Simulation summary

Q: What does r2SCAN+rVV10 give for a surface Al atom (bonded to 3 O, and to F of the adsorbate; 0.3 Å above the adsorbate-free surface's top heavy atom; one of 3 alike) beside intact adsorbed TaF5 on bare α-Al2O3(0001) (coverage 0.73 per nm²)?
A: The shortest bond length Al-O is 1.70 Å, the longest bond length Al-O is 1.80 Å and the bond length Al-F (to the adsorbate) is 1.79 Å.